Simulation summary

With PBEsol+U, we obtain for the (100) ScInCrF6 surface (#5) (5.8-Å-thick slab) a largest spin moment on one atom of 3.771 μB.
With r2SCAN meta-GGA, we obtain for ZnTiF6 (zinc hexafluorotitanate) (#225) a lattice constant a of 7.767 Å.
With GGA-PBEsol, we obtain for a neutral Ga-on-Al antisite (site 2 of 2) in ordered In0.25Ga0.25Al0.5Sb (#38) (vs. pure elements, 32 atoms/cell) a formation energy of 0.0 eV.
Calculations on the (0001) NbMo3 surface (#166) (4.6-Å-thick slab) with GGA-PBEsol yield a surface energy of 3.3 J/m2.
Calculations on CaTi2O4 (#63) with DFT-LDA yield a density of states within about 0.4 eV of the Fermi level of 0.431 states/eV per atom.
Calculations on a neutral Al-on-As antisite (site 1 of 6) in In2Al5As6Sb (Cm) (42-atom cell) with r2SCAN meta-GGA (remark: doubtful: the moment doesn't fit the electron count, so bands are partly filled on this k-mesh) yield a net spin moment of the cell of 1.75 μB and a largest spin moment on one atom of 0.290 μB.
With GGA-PBEsol, we obtain for Nb2PdPtGe2 (#26) a formation energy of -0.6 eV/atom.
With HISS, we obtain for the (11-20) surface of Ca2NCl (P63/mmc) (5.4 Å film) (remark: doubtful: it includes the strain energy of another functional's geometry) a surface energy of 1.1 J/m2.
Calculations on a neutral Te-on-Sn antisite (next to 1 Se and 5 Te) in Sn2Ge5Se3Te4 (P1) (28-atom cell, from the pure elements) with WC (remark: doubtful: it includes the strain energy of another functional's geometry) yield a formation energy of 0.9 eV.
With GGA-PBEsol, we obtain for the (100) Y4ScSb5 surface (#87) (9.6-Å-thick slab) a calculated band gap of 0.0 eV.
Calculations on a neutral Si vacancy (site 4 of 4) in GeSi2 (Amm2) (36-atom cell, Ge-rich) with MS1 (remark: doubtful: it includes the strain energy of another functional's geometry) yield a formation energy of 3.5 eV.
With rVV10, we obtain for a neutral Te vacancy (next to 3 Ta) in ZrTaS2Te2 (P3m1) (24-atom cell) a density of states within about 0.4 eV of the Fermi level of 0.449 states/eV per atom.